According to hybrid DFT (HSE06), LiBi2NbO6 in P21/c has an average nearest-neighbor distance at the 8-coordinate Bi site of 2.539 Å.